Computed values

HSE06 run on IrPd7 (space group Fm-3m) (remark: doubtful: it includes the strain energy of another functional's geometry) finished: ΔH_f = 0.07 eV/atom
SevenNet-l3i5 (machine-learned potential) run on ScAl3O6 (space group P-6m2, No. 187) finished: lowest zone-center optical phonon frequency (negative if imaginary) = -161.4 1/cm
PET-MAD-S 1.6 (machine-learned potential) run on sphalerite-type cadmium selenide finished: average lattice thermal conductivity at 300 K = 9.302 W m-1 K-1, Tr(κ_L)/3 at 300 K with zero isotopic mass variance = 9.616 W m-1 K-1; vs experiment: CdSe (P63mc): thermal conductivity 9 W/(m K) (300 K, approximate)
r2SCAN run on ordered Na0.5Rb0.5BiSe2 (space group C2, No. 5), at the lattice parameters of NaRbBi2S4 (remark: doubtful) finished: low-frequency dielectric constant = 20.7